First-principles data

r²SCAN run on Zr2BS [P63/mmc] finished: formation energy per atom = -1.38 eV/atom
r²SCAN run on O₅TaV [Pnma, #62] finished: formation energy per atom = -2.81 eV/atom
r²SCAN+rVV10 run on B₄Cd₂Hf₃ [P3̄m1, #164] finished: formation energy per atom = -0.74 eV/atom
r²SCAN+rVV10 run on cubic antiperovskite NPSr₃ finished: formation energy per atom = -1.02 eV/atom
HSE06+D3 run on In2GaAsSe3 [P3m1] finished: formation energy per atom = -0.57 eV/atom
r²SCAN+rVV10 run on KSn2I4Br [I4/mcm] finished: formation energy per atom = -0.89 eV/atom
vdW-DF3-opt2 run on H₂OZr [P6₃/mmc, #194] finished: formation energy per atom = -1.45 eV/atom
r²SCAN+rVV10 run on Cs₂S₂O₃·H₂O [C2/m, #12] finished: formation energy per atom = -1.54 eV/atom